Simulation summary

When the cubic NiAl (110)/orthorhombic OsAs2 (001) interface is calculated with r2SCAN+rVV10 (remark: this method failed a lab check: work of separation), the work of separation W_sep is 2.80 J/m^2.
When the rhombohedral MoS2 (0001)/orthorhombic RuAs2 (001) interface is calculated with r2SCAN+rVV10, the work of separation W_sep is 0.742 J/m^2, the shortest interatomic distance across the interface is 2.38 Å and the potential step due to the interface dipole is 0.250 eV.
We ran r2SCAN+rVV10 on the trigonal TiTe2 (0001)/orthorhombic Ca2SiO4 (100) interface (remark: this method failed a lab check: work of separation) and found that its work of separation W_sep is 0.351 J/m^2.
We ran r2SCAN+rVV10 on the tetragonal ZrS (001)/rhombohedral SrCN2 (01-12) interface (remark: this method failed a lab check: work of separation) and found that its work of separation W_sep is 0.556 J/m^2.
We ran r2SCAN+rVV10 on P-3m1 Ti2O(01-11) on F-43m InP(110) (remark: this method failed a lab check: work of separation) and found that its work of separation W_sep is 1.87 J/m^2.
When the cubic LaSn3 (100)/tetragonal NbRu (101) interface is calculated with r2SCAN+rVV10, the work of separation W_sep is 2.73 J/m^2, the shortest interatomic distance across the interface is 2.84 Å and the contact potential difference Φ(LaSn3) − Φ(NbRu) is -0.985 eV.
When bilayer CrOCl is calculated with r2SCAN+rVV10, the ideal work of separation is 0.237 J/m^2, the interlayer shear stiffness is 20.1 GPa/nm and the van der Waals gap (nucleus to nucleus) is 2.66 Å.
We ran r2SCAN+rVV10 on the tetragonal GeO2 (100)/monoclinic Bi2Se3O10 (11-1) interface and found that its work of separation W_sep is 0.610 J/m^2, its shortest interatomic distance across the interface is 1.97 Å and its potential step due to the interface dipole is 0.896 eV.
When the trigonal BaMg2P2 (10-11)/cubic ZnTe (100) interface is calculated with r2SCAN+rVV10, the work of separation W_sep is 0.846 J/m^2, the shortest interatomic distance across the interface is 2.36 Å and the potential step due to the interface dipole is -1.44 eV.
When the orthorhombic BeSiN2 (120)/TiO2 (100) (P42/mnm) interface, lattice match 2 is calculated with r2SCAN+rVV10, the work of separation W_sep is 2.28 J/m^2, the shortest interatomic distance across the interface is 1.64 Å and the potential step due to the interface dipole is 0.265 eV.
We ran r2SCAN+rVV10 on C2/m Pt3Si(10-1) on Im-3m W(110) and found that its work of separation W_sep is 4.51 J/m^2, its shortest interatomic distance across the interface is 2.58 Å and its contact potential difference Φ(Pt3Si) − Φ(W) is 0.161 eV.
When Pnnm CuSe2(101) on Fm-3m RbCl(110) is calculated with r2SCAN+rVV10 (remark: this method failed a lab check: work of separation), the work of separation W_sep is 0.230 J/m^2.
We ran r2SCAN+rVV10 on Fm-3m Ag(111) on P6/mmm NbB2(10-11) and found that its work of separation W_sep is 2.04 J/m^2, its shortest interatomic distance across the interface is 2.29 Å and its contact potential difference Φ(Ag) − Φ(NbB2) is 0.0502 eV.
We ran r2SCAN+rVV10 on the cubic TiIr3 (111)/monoclinic MoO2 (010) interface and found that its work of separation W_sep is 2.84 J/m^2, its shortest interatomic distance across the interface is 1.87 Å and its contact potential difference Φ(TiIr3) − Φ(MoO2) is -1.14 eV.
When a two-layer CdAlCl4 slab is calculated with r2SCAN+rVV10, the ideal work of separation is 0.168 J/m^2, the interlayer shear stiffness is 7.65 GPa/nm and the van der Waals gap (nucleus to nucleus) is 3.05 Å.
When the orthorhombic perovskite YScO3 (001)/orthorhombic HfGeTe4 (010) interface, lattice match 2 is calculated with r2SCAN+rVV10, the work of separation W_sep is 0.424 J/m^2, the shortest interatomic distance across the interface is 2.50 Å and the potential step due to the interface dipole is -0.355 eV.
We ran r2SCAN+rVV10 on the trigonal IrGe4 (10-11)/cubic TaN (100) interface and found that its work of separation W_sep is 2.06 J/m^2, its shortest interatomic distance across the interface is 2.47 Å and its contact potential difference Φ(IrGe4) − Φ(TaN) is 1.58 eV.
When the cubic ZnSe (110)/cubic SrTiO3 (100) interface, lattice match 3 is calculated with r2SCAN+rVV10, the work of separation W_sep is 0.639 J/m^2, the shortest interatomic distance across the interface is 1.94 Å and the potential step due to the interface dipole is 2.42 eV.
When P6/mmm NdGa2(10-11) on Pmn21 Cu2CdGeS4(010) is calculated with r2SCAN+rVV10 (remark: this method failed a lab check: work of separation), the work of separation W_sep is 1.14 J/m^2.
We ran r2SCAN+rVV10 on P-4m2 InGaP2(100) [zincblende (110)] on C2/c Li3TaO4(001) and found that its work of separation W_sep is 0.598 J/m^2, its shortest interatomic distance across the interface is 2.21 Å and its potential step due to the interface dipole is 0.726 eV.
When the tetragonal CuMnAs (110)/trigonal CaO2H2 (0001) interface is calculated with r2SCAN+rVV10 (remark: this method failed a lab check: work of separation), the work of separation W_sep is 0.461 J/m^2.
When the D019 Ti3Al (0001)/orthorhombic LaYO3 (110) interface is calculated with r2SCAN+rVV10 (remark: this method failed a lab check: work of separation), the work of separation W_sep is 2.09 J/m^2.
We ran r2SCAN+rVV10 on the orthorhombic FeAl6 (001)/orthorhombic Y3TaO7 (110) interface (remark: this method failed a lab check: work of separation) and found that its work of separation W_sep is 1.73 J/m^2.
When the tetragonal MoSi2 (001)/tetragonal BaHfN2 (001) interface is calculated with r2SCAN+rVV10 (remark: this method failed a lab check: work of separation), the work of separation W_sep is 0.740 J/m^2.